Calculations on Pt_In in ordered In0.25Al0.75As [P-43m] (chemically ordered alloy) with r2SCAN (remark: this charge state isn't settled) yield a Q_Bader(Pt), q = +1 of -0.31 e, a Q_Bader(Pt), q = 0 of -0.28 e and a Q_Bader(Pt), q = -1 of -0.35 e.